Calculated properties

Task: estimate the HSEsol result for AuCuCoSn in P3m1.
Answer: elastic Debye temperature θD 188.0 K

Q: What does GGA-PBEsol give for BiAu2In in Pmmn, no. 59?
A: The elastic Debye temperature θD is 142.2 K.

In the lab, Ru (P63/mmc) shows a Debye temperature of 600 K (hexagonal).
Q: What does GGA-PBEsol give for hcp Ru in P63/mmc?
A: The elastic Debye temperature θD is 575.2 K.

Task: estimate the GGA-PBEsol result for AlCuAu2 in P4/mmm, no. 123.
Answer: elastic Debye temperature θD 204.1 K

Task: estimate the PET-OMAD-S (machine-learned potential) result for In8P3As4Sb in Pm, no. 6.
Answer: elastic Debye temperature θD 239.1 K

Task: estimate the GGA-PBEsol result for NiNb2 in P63/mmc, no. 194.
Answer: elastic Debye temperature θD 302.7 K

Task: estimate the GGA-PBEsol result for InSrP in P3m1, no. 156.
Answer: elastic Debye temperature θD 257.1 K

Q: What does optB88-vdW give for BaSrBiI in R3m?
A: The elastic Debye temperature θD is 147.6 K.

Q: What does PET-OMAD-S (machine-learned potential) give for Al2NP in Pmn21, no. 31?
A: The elastic Debye temperature θD is 597.2 K.

Task: estimate the HSE result for Ni4LaGe in Cmmm, no. 65.
Answer: elastic Debye temperature θD 329.9 K

Task: estimate the GGA-PBEsol result for AlInLi2Se4 in I-4, no. 82.
Answer: elastic Debye temperature θD 222.4 K

Q: What does HSE give for BiAuO2 in C2/m, no. 12?
A: The elastic Debye temperature θD is 175.6 K.

Task: estimate the HSE result for Sc2HfGa in P4/mmm.
Answer: elastic Debye temperature θD 338.3 K

Task: estimate the GGA-PBEsol result for NiTaSi in F-43m, no. 216.
Answer: elastic Debye temperature θD 382.2 K

Task: estimate the PBEsol+D3(BJ) result for MgBaTe2 in R3m, no. 160.
Answer: elastic Debye temperature θD 215.4 K

Task: estimate the GGA-PBEsol result for GaAgSe2O8 in C2/m, no. 12.
Answer: elastic Debye temperature θD 312.5 K

Task: estimate the GGA-PBEsol result for PdV2N in R3m, no. 160.
Answer: elastic Debye temperature θD 528.1 K

Q: What does GGA-PBEsol give for Li2KP in Pmmn, no. 59?
A: The elastic Debye temperature θD is 361.3 K.

Q: What does GGA-PBEsol give for SrBaK2I6 in R3, no. 146?
A: The elastic Debye temperature θD is 90.54 K.

Task: estimate the GGA-PBEsol result for SnMoTi2 in P4/mmm, no. 123.
Answer: elastic Debye temperature θD 377.0 K

Task: estimate the r²SCAN result for Cu2Ti in P6/mmm, no. 191.
Answer: elastic Debye temperature θD 410.2 K

Task: estimate the GGA-PBEsol result for Ni2Ge3O8 in C2/m, no. 12.
Answer: elastic Debye temperature θD 548.1 K

Q: What does PET-OMAD-S (machine-learned potential) give for Ga2Al2N3P in Cmm2?
A: The elastic Debye temperature θD is 609.2 K.

Q: What does GGA-PBEsol give for BeCa3N2O in P4/mmm, no. 123?
A: The elastic Debye temperature θD is 568.2 K.

Q: What does HSE give for Sr2La2O2Te3 in C2/m?
A: The elastic Debye temperature θD is 187.6 K.

Q: What does B3LYP give for AuCu2Na3C6 in C2/m, no. 12?
A: The elastic Debye temperature θD is 305.6 K.

Q: What does GGA-PBEsol give for AlInAu2S2Se2 in P1, no. 1?
A: The elastic Debye temperature θD is 171.8 K.

Task: estimate the GGA-PBEsol result for AgLi2PS4 in I-42m, no. 121.
Answer: elastic Debye temperature θD 271.9 K

Q: What does GGA-PBEsol give for AlAu2Ca in R-3m, no. 166?
A: The elastic Debye temperature θD is 213.4 K.

Q: What does revPBE0 give for KTlRb2H4 in Cmmm, no. 65?
A: The elastic Debye temperature θD is 184.9 K.

Task: estimate the PET-OMAD-S (machine-learned potential) result for Ga5P2As2Sb in Imm2, no. 44.
Answer: elastic Debye temperature θD 319.6 K

Task: estimate the GGA-PBEsol result for magnesium orthogermanate in P-3m1, no. 164.
Answer: elastic Debye temperature θD 595.0 K